Simulation summary

| formula | space group | functional | result |
|---|---|---|---|
| MnCuSrS3 | #11 | DFT (r2SCAN) | Sr 4d contribution to N(EF) in states per eV per Sr atom 0.079; Cu 3d contribution to N(EF) in states per eV per Cu atom 0.35; Mn 3d contribution to N(EF) in states per eV per Mn atom 0.43; S 3p contribution to N(EF) in states per eV per S atom 0.35 |
| Ir3Pt | P4/mmm | DFT (r2SCAN) | enthalpy of formation 0.04 eV per atom |
| NpSc2MnO8 | #65 | DFT (r2SCAN) | enthalpy of formation -3.07 eV per atom |
| NpTl2CsBr8 | #10 | hybrid DFT (HSE06) | computed smallest valence-to-conduction band separation at the same k-point 0.24 eV |
| AlInP2 | #115 | DFT (r2SCAN) | number of electrons in occupied 5s states per In atom 1.0; occupied In 5s band centre relative to the VBM -5.90 eV; number of electrons in occupied 5p states per In atom 1.7; number of electrons in occupied 3p states per Al atom 1.7; number of electrons in occupied 3p states per P atom 3.9; occupied P 3p band centre relative to the VBM -2.57 eV |
| AuAg2Sr5 | #140 | DFT (r2SCAN) | Sr 4d contribution to N(EF) in states per eV per Sr atom 0.60; Ag 4d contribution to N(EF) in states per eV per Ag atom 0.025; Au 5d contribution to N(EF) in states per eV per Au atom 0.045 |
| Pr2Tl | Pmmn | DFT (r2SCAN) | stiffness matrix element C44 18.1 GPa; stiffness matrix element C55 12.6 GPa; stiffness matrix element C66 25.7 GPa |
| AgTe2Se4 | P-1 | r²SCAN+rVV10 | bare intraband plasma frequency ħω_p 2.95 eV; smallest eigenvalue of the unscreened plasma frequency tensor 2.43 eV; first (lowest) plasmon energy 17.93 eV; total solar absorptance of an opaque surface 47 %; visible transmittance T_vis at a film thickness of 10 nm 14 %; spectral extent of optical hyperbolicity 0.00 eV |
| Y3Mg3CuAgGa | P-6 | DFT (r2SCAN) | first-neighbor distance r(Mg–Cu) 2.78 angstrom; first-neighbor distance r(Mg–Ga) 2.86 angstrom; first-neighbor distance r(Mg–Ag) 2.87 angstrom; first-neighbor distance r(Y–Cu) 3.02 angstrom |
| Al3Au5Sr2 | #72 | DFT (r2SCAN) | number of electrons in occupied 5d states per Au atom 9.7; centroid of the occupied Au 5d PDOS (EF = 0) -5.07 eV; number of electrons in occupied 3p states per Al atom 2.6; centroid of the occupied Al 3p PDOS (EF = 0) -3.19 eV |
| RuMn3Ti4 | #123 | DFT (r2SCAN) | first-neighbor distance r(Ti–Mn) 2.58 angstrom; first-neighbor distance r(Ti–Ru) 2.64 angstrom |
| RbNTeO3F4 | #2 | DFT (r2SCAN) | enthalpy of formation -1.67 eV per atom |
| Nb4SnC2S | P-6m2 | DFT (r2SCAN) | real part of the relative permittivity at 633 nm -8.1; imaginary dielectric function ε2(633 nm) 17 |
| In4Ca9H | #87 | DFT (r2SCAN) | absolute value of eQV_zz/h at the hydrogen nucleus 0.0031 MHz; max. NQR freq. (H) 0.0023 MHz |
| Cu2Mg2Sr3P4 | #164 | DFT (r2SCAN) | absolute value of eQV_zz/h at the copper nucleus 59.1 MHz; max. NQR freq. (Cu) 29.6 MHz |
| LaScZrIr2 | I-4m2 | DFT (r2SCAN) | Ir–Ir nearest-neighbor distance 2.63 angstrom; first-neighbor distance r(Sc–Ir) 2.70 angstrom; first-neighbor distance r(Zr–Ir) 2.70 angstrom; first-neighbor distance r(La–Ir) 3.39 angstrom |
| Y5Ga2Si2 | Cmce | DFT (r2SCAN) | zz component of the Ga electric-field-gradient tensor in its principal axis system 7.66 ×10²¹ V/m²; ηQ(Ga) 0.10; absolute value of eQV_zz/h at the gallium nucleus 31.7 MHz; max. NQR freq. (Ga) 15.9 MHz; zz component of the Si electric-field-gradient tensor in its principal axis system 2.76 ×10²¹ V/m²; ηQ(Si) 0.19 |
| thallium tetrafluoroaluminate | #140 | DFT (r2SCAN) | number of electrons in occupied 6s states per Tl atom 1.8; occupied Tl 6s band centre relative to the VBM -1.78 eV; number of electrons in occupied 6p states per Tl atom 0.4; occupied Tl 6p band centre relative to the VBM -3.27 eV; number of electrons in occupied 3p states per Al atom 0.5; occupied Al 3p band centre relative to the VBM -4.78 eV |
| SnFe4Ta | #216 | DFT (r2SCAN) | bare intraband plasma frequency ħω_p 1.52 eV; first (lowest) plasmon energy 18.65 eV; total solar absorptance of an opaque surface 40 %; visible transmittance T_vis at a film thickness of 10 nm 17 %; absorptive part ε2 of the interband dielectric function averaged from 800 to 2500 nm 49 |
| Y4GaTe3 | P2/c | r²SCAN+rVV10 | maximum ρλ over the transport axes 35.8 ×10⁻¹⁶ Ω m² |
| Ba5Ga2Sb | I4/mcm | DFT (r2SCAN) | computed Eg^SOC 0.00 eV |
| PdCd2Rb2Br8 | #12 | r²SCAN+rVV10 | enthalpy of formation -1.18 eV per atom |
| lanthanum selenate | #15 | DFT (r2SCAN) | energy above the convex hull 0.0 meV/atom; E_coh 4.65 eV per atom; mass per unit volume 4.25 g cm⁻³ |
| UEu2K4Ge4O16 | #2 | DFT (r2SCAN) | ⟨V_Bader⟩(K) 20.8 Å^3; ⟨V_Bader⟩(Eu) 15.4 Å^3; ⟨V_Bader⟩(U) 14.7 Å^3; ⟨V_Bader⟩(Ge) 8.4 Å^3; ⟨V_Bader⟩(O) 17.4 Å^3 |
| Pb2SrO2Te | #11 | r²SCAN+rVV10 | electron effective mass along a direction 2° from [100] 0.22 mₑ; electron effective mass along [010] 1.5 mₑ; electron effective mass at 2° from the normal to the ab plane 1.8 mₑ |
| UMg2Tl3Se6 | #12 | r²SCAN+rVV10 | energy above the convex hull 0.0 meV/atom; E_coh 3.83 eV per atom; mass per unit volume 7.17 g cm⁻³; spin-orbit-corrected formation energy per atom -1.057 eV per atom |
| CrSn3P6O24 | #146 | DFT (r2SCAN) | computed smallest valence-to-conduction band separation at the same k-point 0.91 eV; computed Eg^SOC 0.90 eV |
| strontium gallate | #14 | DFT (r2SCAN) | stiffness matrix element C44 33.8 GPa; stiffness matrix element C55 39.5 GPa; stiffness matrix element C66 37.2 GPa; stiffness matrix element C15 0.1 GPa; stiffness matrix element C25 -5.7 GPa; stiffness matrix element C35 8.5 GPa |
| VNb3Mn2O12 | #7 | r²SCAN+U | hole mass 3° off [10−1] 6.8 mₑ; b-axis hole effective mass 7.2 mₑ; valence-band hole effective mass at an angle of 20° to the reciprocal axis a* 16 mₑ |
| ThFr2F6 | #189 | r²SCAN shifted to the HSE06 gap + SOC | direct absorption edge (α = 1 μm⁻¹) 8.07 eV; computed offset of the absorption onset above the band gap 0.08 eV; direct absorption edge (α = 10 μm⁻¹) 8.64 eV; linear absorption coefficient (direct transitions, 589 nm) 0.00 per μm; ideal PCE at 0.5 μm absorber thickness (direct transitions only) 0.0 % |
| CuPdLa2Si2 | #187 | DFT (r2SCAN) | mean Bader charge on lanthanum atoms 1.58 e; mean Bader charge on palladium atoms -1.11 e; mean Bader charge on copper atoms -0.52 e; mean Bader charge on silicon atoms -0.77 e |
| orthorhombic SnTi3 | - | DFT (r2SCAN) | number of electrons in occupied 3d states per Ti atom 3.0; centroid of the occupied Ti 3d PDOS (EF = 0) -1.29 eV; number of electrons in occupied 5s states per Sn atom 1.4; centroid of the occupied Sn 5s PDOS (EF = 0) -8.28 eV; number of electrons in occupied 5p states per Sn atom 3.3; centroid of the occupied Sn 5p PDOS (EF = 0) -3.10 eV |